Simulation summary

Compound  Case  Theory  Remark  NQCC C_Q for ¹⁷O [MHz]  Quadrupolar asymmetry parameter ηQ
non-crystalline InGaZnO₄  O atom (bonded to 3 In and 1 Zn; 3.31 Å from the defect) at an O vacancy holding one H (charge +1; as H on metal; the missing O was bonded to 1 In and 2 Ga; nearest metals Ga at 1.9 Å, Ga at 2.1 Å, In at 2.3 Å, Zn at 2.8 Å and Zn at 3.1 Å)  r²SCAN  such values missed their lab check; a learned potential made the glass; includes a lasting rearrangement of the glass  -2.33  0.60